DFT (r2SCAN) predicts that Cs2SiP2 [Ibam] has a ρ of 3.53 g cm⁻³, a ΔE vs. competing phases of -119 meV per atom and a cohesive energy of 3.18 eV per atom.
DFT (r2SCAN) gives LiTiPtGa intermetallic [F-43m] a formation energy per atom of -0.9 eV per atom.
hybrid DFT (HSE06) predicts that NaHfON [R3m] has a calculated band gap of 4.8 eV.
DFT (r2SCAN) predicts that KCr(SeO4)2 [C2/m] has a mean atomic volume of 15 Å³ per atom.